With MACE-MPA-0+D3(BJ) (machine-learned potential), we obtain for Pb3SnO6 [R-3] a G_VRH of 46.43 GPa, a Hill-averaged Young's modulus of 122.0 GPa, an elastic tensor component C11 of 194.7 GPa, an elastic tensor component C12 of 98.37 GPa, an elastic tensor component C13 of 60.62 GPa and an elastic tensor component C33 of 166.7 GPa.
With r2SCAN, we obtain for ZnAl2SiN4 [I-42m] a minimum optical phonon frequency ω_min at the Γ point (imaginary modes negative) of 219.1 cm^-1, an average ε∞ of 4.568, a long-wavelength index of refraction (isotropic average) of 2.137 and a birefringence (ne − no) of -0.024.
Calculations on MnFeAuAl3 [I4/mmm] with PBEsol (remark: without LO-TO splitting) yield a highest optical phonon frequency at Γ of 378 cm^-1.
Calculations on SrMg2Bi2 [I4/mmm] (-2% biaxial strain in the (001) plane) with PBEsol+D3 (remark: without LO-TO splitting) yield a highest optical phonon frequency at Γ of 277 cm^-1.
Calculations on Ni3CuAl2 [P4/mmm] with r2SCAN yield a cell volume per atom of 11.4 Å^3/atom.
Calculations on Zr2SSeTe2 [Imm2] with HSE06 yield a cell volume per atom of 29.4 Å^3/atom.
Calculations on CaAg4P2 [Cmmm] (at 5 GPa) with rev-vdW-DF2 yield an electronic density of states near the Fermi level (within about 0.2 eV) of 0.248 states/eV per atom.
With r2SCAN+SOC, we obtain for Cu2Ag [Cmcm] a cell volume per atom of 13.5 Å^3/atom.